Simulation summary

When a short-circuited Rh(111)/ZrO2(111)/Rh(111) capacitor with the film in the ferroelectric Pca2_1 phase (thickness 6 cation planes, fcc-Rh strained in plane to the ferroelectric, atomically sharp interfaces, monodomain, polarization with respect to the cubic fluorite phase) is calculated with RPBE on r2SCAN+rVV10 geometries (remark: not checked against measurements), the through-thickness electric field in the film (positive along P, negative against it) is 0.7 MV/cm.
We ran RPBE on r2SCAN+rVV10 geometries on the Ta/o-ZrO2/Ta stack in short circuit ((001)-oriented Pca2_1 film, (110)-oriented metal) (8 cation monolayers, bcc tantalum epitaxially strained to the film, atomically sharp interfaces, single domain, P measured from cubic fluorite) (remark: not checked against measurements) and found that its through-thickness electric field in the film (positive along P, negative against it) is 1.1 MV/cm.
We ran LDA on r2SCAN+rVV10 geometries on the W/o-Hf0.5Zr0.5O2/W stack in short circuit ((001)-oriented Pca2_1 film, (110)-oriented metal) (8 cation planes thick, ordered alloy, bcc W strained to fit the film, abrupt single-domain model, polarization counted from cubic fluorite, with 1/6 O removed for each outermost cation at its top interface, polarized toward the top interface) (remark: not checked against measurements) and found that its through-thickness electric field in the film (positive along P, negative against it) is 0.6 MV/cm.
We ran RPBE on r2SCAN+rVV10 geometries on a capacitor at V = 0 (film: wurtzite GaN (0001), both electrodes: TaN (111) with N termination) (monodomain ferroelectric 8 cation layers thick, rocksalt-structured TaN strained to be commensurate with it, sharp interfaces) (remark: not checked against measurements; an electrode reconstructed) and found that its through-thickness electric field in the film (positive along P, negative against it) is -1.5 MV/cm.
When a shorted capacitor of wurtzite AlN (0001) between Mo(110) electrodes (8 cation planes thick, bcc Mo strained to fit the film, abrupt single-domain model) is calculated with TASK on r2SCAN+rVV10 geometries (remark: not checked against measurements), the through-thickness electric field in the film (positive along P, negative against it) is 3.9 MV/cm.
When a shorted capacitor of tetragonal (P4mm) BaTiO3 (001) between Co-ended CoAl(001) electrodes (16 cation planes thick, ending in TiO2 below and BaO above, CsCl-type CoAl strained to fit the film, abrupt single-domain model, polarized away from the top interface) is calculated with r2SCAN+rVV10 (remark: not checked against measurements; sensitive to spin; carriers spilled into the film in r2SCAN+rVV10, so barriers and fields reflect a pinned band edge, not the interface), the through-thickness electric field in the film (positive along P, negative against it) is -2.0 MV/cm.
We ran RPBE on r2SCAN+rVV10 geometries on a shorted capacitor of tetragonal (P4mm) BaTiO3 (001) between SrO-ended SrRuO3(001) electrodes (9 cation planes thick, ending in TiO2, cubic perovskite SrRuO3 strained to fit the film, abrupt single-domain model, polarity named as it started) (remark: not checked against measurements; the film is so thin that its interfaces distort its middle; the film lost most of its polarization as it relaxed) and found that its through-thickness electric field in the film (positive along P, negative against it) is -0.5 MV/cm.
We ran PBEsol on r2SCAN+rVV10 geometries on a (001)-oriented SrRuO3/P4mm-KNbO3/SrRuO3 heterostructure with RuO2-terminated electrodes under short-circuit boundary conditions (single-domain KO-terminated slab, 17 cation layers thick, cubic perovskite SrRuO3 constrained to the slab's in-plane lattice, abrupt contacts) (remark: not checked against measurements; sensitive to spin; a band edge may be pinned at the Fermi level) and found that its through-thickness electric field in the film (positive along P, negative against it) is -2.6 MV/cm.